Simulation summary

1. ferroelectric orthorhombic HfO2, lanthanum–hydrogen defect pair (La_Hf–H_i), charge +1, spin 1/2, about C1 symmetry, nucleus: La with 8 O at 2.25 to 2.91 Å and 1 H at 2.87 Å, part of the defect, 2.3 Å from the atom with the most spin: DD-PBE0 on HSE06 geometries (remark: a lower, rearranged state exists; the electron may be partly the host's own) local spin population from Voronoi analysis 0.034 electrons
2. 4H-SiC, pair made of arsenic at the silicon position and vanadium at the silicon position, 4H polytype, charge +1, spin 1/2, on the hexagonal site of Si and the quasi-cubic site of Si, about Cs symmetry, nucleus: Si with 4 C at 1.86 to 1.89 Å, 3.11 Å from the atom with the most spin, mean of 2 alike: r2SCAN on HSE06 geometries local spin population from Voronoi analysis 0.010 electrons